CF3 adsorbed on amorphous SiO2 with 4.1 OH per nm² (coverage 0.69 per nm², reacted: split into CF2 (on O) and F (on Si), 1 C-F bond opened) was studied in ωB97M-V//r²SCAN+rVV10 (remark: the same calculation in r2SCAN+rVV10 missed its lab check; one small patch, and a learned potential made the glass; the surface is metastable, as it has a lower form; other products may be lower), where its energy change on reactive adsorption of the gas-phase molecule (negative if exothermic) equals -1.42 eV. BCl3 on a clean silicon (100) surface, p(2×2) reconstruction with asymmetric (buckled) dimers (coverage 0.85 per nm², reacted: split into BCl2 (on Si) and Cl (on Si), 1 B-Cl bond opened) was studied in RPBE-D3//r²SCAN+rVV10 (remark: the same calculation in r2SCAN+rVV10 missed its lab check; other products may be lower), where its energy change on reactive adsorption of the gas-phase molecule (negative if exothermic) equals -2.07 eV.